Simulation summary

Q: What does rev-vdW-DF2 give for rhombohedral YAlTe3 [#160]?
A: The net magnetization is 0.00 Bohr magnetons per atom.

Q: What does r²SCAN give for MnInBi2 [I-42d]?
A: The net magnetization is 1.00 Bohr magnetons per atom.

Task: estimate the r²SCAN result for hexagonal Sc3Mn3SiP2 [#189].
Answer: net magnetization 0.88 Bohr magnetons per atom

Q: What does r²SCAN give for EuAuSi [Imm2]?
A: The net magnetization is 2.36 Bohr magnetons per atom.

Task: estimate the HSE result for hexagonal LiAuCl2 [#180].
Answer: net magnetization 0.00 Bohr magnetons per atom

Q: What does r²SCAN give for cubic MnCo2P [#225]?
A: The net magnetization is 1.50 Bohr magnetons per atom.

Q: What does r²SCAN give for 6H-CaAlSi?
A: The net magnetization is 0.00 Bohr magnetons per atom.

Q: What does r2SCAN+rVV10 give for orthorhombic potassium trichlorocuprate(I) [#62]?
A: The net magnetization is 0.00 Bohr magnetons per atom.